First-principles data

Si on Ga's site with added H near the interface of Al2O3 on Al0.25Ga0.75N(0001), distance from interface 1 3.4 Å, within Al0.25Ga0.75N, (0001) Ga-face in contact with Al2O3 / DFT (r2SCAN) (remark: one site in one model; the passivant doesn't stay bonded at the defect; not checked against measurements) / E_b,H (positive if bound) w.r.t. interstitial H 5.0 Å into Al0.25Ga0.75N at E_F = E_V(Al0.25Ga0.75N) -0.05 eV / binding energy (positive if bound) relative to interstitial H 5.0 Å into the Al0.25Ga0.75N, Fermi level at mid-gap of Al0.25Ga0.75N -0.05 eV
O on N's site with added H near the interface of pseudomorphic Al0.25Ga0.75N on GaN(0001), 3.4 Å into the Al0.25Ga0.75N from interface 1, the Ga face, (0001), of GaN against Al0.25Ga0.75N / hybrid DFT (HSE06) (remark: one site in one model; its depth differs with its charge; not checked against measurements) / binding energy (positive if bound) relative to interstitial H 5.0 Å into the Al0.25Ga0.75N (Fermi level at the VBM of GaN) -0.19 eV / binding energy (positive if bound) relative to interstitial H 5.0 Å into the Al0.25Ga0.75N (Fermi level at mid-gap of GaN) -0.19 eV